At the HSE06 level, Mn on Sn's site in rutile SnO2 (space group P42/mnm) (charge 0, spin 3/2, about D2h symmetry, nucleus: Mn with 6 O at 1.94 to 1.96 Å, part of the defect and with the most spin) (remark: transition-metal guests' couplings missed their lab check; the orbital term is left out, and may be large) shows a manganese-55 hyperfine tensor eigenvalue closest to zero of -117 MHz, a ⁵⁵Mn principal hyperfine coupling constant of intermediate magnitude of -129 MHz, a largest-magnitude principal value of the ⁵⁵Mn hyperfine tensor of -136 MHz and a core contribution to the isotropic hyperfine coupling A_iso(⁵⁵Mn) of -266 MHz.